Dy2AlSi2 (Immm) | DFT-r2SCAN (remark: 4f moments left out) | net magnetic moment μ: 0.00 μ_B/atom
orthorhombic Zn$_{2}$InO$_{2}$(BO$_{3}$) (Pbam, No. 55) | DFT-r2SCAN | net magnetic moment μ: 0.00 μ_B/atom
tetragonal MgCdIn (I4$_{1}$/amd, No. 141) | DFT-r2SCAN | net magnetic moment μ: 0.00 μ_B/atom
Tl2ZnGeSe4 (I-42m) | r2SCAN+rVV10 | net magnetic moment μ: 0.00 μ_B/atom
tetragonal In$_{5}$Sb$_{4}$Te (I-4, No. 82) | r2SCAN+rVV10 | net magnetic moment μ: 0.00 μ_B/atom
Y2NH2 (P-3m1) | optB86b-vdW | net magnetic moment μ: 0.00 μ_B/atom
BaZrTeO6 (P312) | DFT-r2SCAN | net magnetic moment μ: 0.00 μ_B/atom
orthorhombic K$_{2}$MgZnP$_{2}$ (Ibam, No. 72) | r2SCAN+rVV10 | net magnetic moment μ: 0.00 μ_B/atom
tetragonal SrHg$_{2}$Ga$_{2}$ (I4/mmm, No. 139) | DFT-PBEsol | net magnetic moment μ: 0.00 μ_B/atom
LaOBr2 (C2/m) | r2SCAN+rVV10 | net magnetic moment μ: 0.00 μ_B/atom
RaPdN2 (P2/m) | DFT-r2SCAN | net magnetic moment μ: 0.00 μ_B/atom
trigonal LiCu$_{5}$Br$_{6}$ (P3m1, No. 156) | optB86b-vdW | net magnetic moment μ: 0.00 μ_B/atom